DFT results

CePt2Si2 (No. 129) | r2SCAN | net magnetization 0.00 μ_B/atom
Ac2CdO2S2 (No. 115) | r2SCAN | formation enthalpy -2.65 eV per atom
calcium diazenide (CaN2) (No. 205) | r2SCAN+rVV10 | atomic volume 14.2 Å^3/atom
RhAcN (No. 131) | r2SCAN | net magnetization 0.00 μ_B/atom
spinel Co2TiO4 (Fd-3m) | r2SCAN+rVV10 | net magnetization 0.00 μ_B/atom
Rb2NiFeCl6 (No. 123) | r2SCAN+U+rVV10 | formation enthalpy -1.59 eV per atom
Sr2Os2O7 (No. 227) | r2SCAN | net magnetization 0.00 μ_B/atom
GdPtAu4 (No. 160) | r2SCAN | formation enthalpy -0.56 eV per atom